Simulation summary

La3YLu2O9 (space group P3m1) (+1% uniaxial strain along [0001]) was studied in GGA-PBEsol, where its total energy per atom referenced to zero strain equals 0.390 meV atom⁻¹ and its tension-positive uniaxial stress equals 1.046 GPa. Within GGA-PBEsol, SrCu₂GeS₄ (space group No. 154) (ε_[112̄0] = +3%, uniaxial) is found to have a total energy per atom referenced to zero strain of 4.110 meV atom⁻¹ and a tension-positive uniaxial stress of 2.366 GPa. In₅GaAlN₇ (space group No. 160) (-1.5% [0001] uniaxial strain, lateral dimensions fixed) was studied in GFN1-xTB (tight binding), where its total energy per atom referenced to zero strain equals 1.682 meV atom⁻¹ and its tension-positive uniaxial stress equals -2.775 GPa. In₆S₇ (hexaindium heptasulfide) (space group No. 11) (ε_[010] = -1.6%, uniaxial) was studied in PET-MAD-S 1.6 (machine-learned potential), where its total energy per atom referenced to zero strain equals 1.419 meV atom⁻¹ and its tension-positive uniaxial stress equals -1.244 GPa. Within SevenNet-0 (machine-learned potential), TaP (tantalum phosphide) (space group No. 63) (biaxially strained by +2% in the (001) plane, cell otherwise fixed) (remark: doubtful: it relaxed to a cell whose proportions differ from the given one's by over 8%) is found to have a total energy per atom referenced to zero strain of 16.43 meV atom⁻¹ and an average in-plane stress (tensile positive) of 8.156 GPa. Within GGA-PBEsol, Ba2LaNbO6 (space group C2/m) (+1.5% uniaxial strain along [010]) is found to have a total energy per atom referenced to zero strain of 1.385 meV atom⁻¹ and a tension-positive uniaxial stress of 2.021 GPa. VCo₃ (space group No. 221) (biaxially strained by +3% in the (111) plane, cell otherwise fixed) was studied in MEAM (force field), where its total energy per atom referenced to zero strain equals 24.45 meV atom⁻¹ and its average in-plane stress (tensile positive) equals 10.83 GPa. Sn₂Ge₃Se₅ (space group No. 71) (-1.5% biaxial strain parallel to (001)) was studied in PET-MAD-S 1.6 (machine-learned potential), where its total energy per atom referenced to zero strain equals 3.738 meV atom⁻¹ and its average in-plane stress (tensile positive) equals -1.627 GPa. Within MACE-MPA-0 (machine-learned potential), BaPtCdGa₂ (space group No. 119) (-2.25% [110] uniaxial strain, lateral dimensions fixed) is found to have a total energy per atom referenced to zero strain of 3.220 meV atom⁻¹ and a tension-positive uniaxial stress of -2.019 GPa. Sn₃Si₃N₈ (space group No. 5) (+1.5% [001] uniaxial strain, lateral dimensions fixed) was studied in r²SCAN, where its total energy per atom referenced to zero strain equals 2.049 meV atom⁻¹ and its tension-positive uniaxial stress equals 4.016 GPa. Within r²SCAN, PdSnTeSe₃ (space group No. 4) (ε_[010] = -2%, uniaxial) is found to have a total energy per atom referenced to zero strain of 2.243 meV atom⁻¹ and a tension-positive uniaxial stress of -1.384 GPa. Within GGA-PBEsol, AlBPSb (space group No. 6) (-1% biaxial strain parallel to (001)) is found to have a total energy per atom referenced to zero strain of 1.331 meV atom⁻¹ and an average in-plane stress (tensile positive) of -0.987 GPa. Within PET-OMat-S (machine-learned potential), CePt₄In (space group No. 216) (+1% biaxial strain parallel to (001)) is found to have a total energy per atom referenced to zero strain of 2.225 meV atom⁻¹ and an average in-plane stress (tensile positive) of 1.854 GPa. Na₄K₂I₅Cl (space group No. 12) (shear strain of +1.2% between the [010] and [001] directions) was studied in PET-OMat-S+D3(BJ) (machine-learned potential), where its total energy per atom referenced to zero strain equals 0.137 meV atom⁻¹ and its tangential stress equals 0.109 GPa. Nb₂MoO₈ (space group No. 35) (ε_[010] = -1.2%, uniaxial) was studied in PET-MAD-S 1.6 (machine-learned potential), where its total energy per atom referenced to zero strain equals 1.608 meV atom⁻¹ and its tension-positive uniaxial stress equals -3.026 GPa. HfOSe (space group P4/nmm) (-2.25% biaxial strain in the (110) plane) was studied in GGA-PBEsol, where its total energy per atom referenced to zero strain equals 15.97 meV atom⁻¹ and its average in-plane stress (tensile positive) equals -8.197 GPa.